{"compound": "RbPaV2O7", "space_group": "P4/mmm, No. 123", "method": "r²SCAN shifted to the HSE06 gap", "real part of the refractive index at 589 nm with the electric field perpendicular to c": 2.44, "n (E ∥ c, λ = 589 nm)": 2.47}
{"compound": "LaCu2GaSi", "space_group": "P4/nmm, No. 129", "method": "r2SCAN meta-GGA", "enthalpy of formation [eV atom⁻¹]": -0.57}
{"compound": "C6H4HgN4S2", "space_group": "C2/c, No. 15", "method": "r²SCAN+rVV10", "hole DOS effective mass [m_0]": 3.5, "VB effective density of states at room temperature [cm⁻³]": 1.6e+20, "energy offset between the first and second valence bands [eV]": 0.00}
{"compound": "C6H2Cl3OTl", "space_group": "C2/c", "method": "r²SCAN+rVV10", "b-axis hole mass mh,b [m_0]": 6.0, "hole effective mass at 2° from the normal to the bc plane [m_0]": 9.8}
{"compound": "Li6Fe5O12", "space_group": "C2, No. 5", "method": "HSE06 hybrid DFT", "computed band gap Eg [eV]": 1.43}
{"compound": "CaMg30NiO32", "space_group": "P4/mmm, No. 123", "method": "r²SCAN+U", "rate of change of the band gap with pressure [meV/GPa]": 4.2, "computed dE_g/d ln V [eV]": -0.70, "B [GPa]": 165}
{"compound": "RuAl2", "space_group": "I4/mmm, No. 139", "method": "r2SCAN meta-GGA", "enthalpy of formation [eV atom⁻¹]": -0.75}
{"compound": "Pb2MnSbO8", "space_group": "C2/m, No. 12", "method": "r2SCAN meta-GGA", "lead 6s density of states at the Fermi energy per eV per lead atom": 0.020, "lead 6p density of states at the Fermi energy per eV per lead atom": 0.003, "manganese 3d density of states at the Fermi energy per eV per manganese atom": 0.35, "antimony 5s density of states at the Fermi energy per eV per antimony atom": 0.009, "antimony 5p density of states at the Fermi energy per eV per antimony atom": 0.003, "oxygen 2p density of states at the Fermi energy per eV per oxygen atom": 0.049}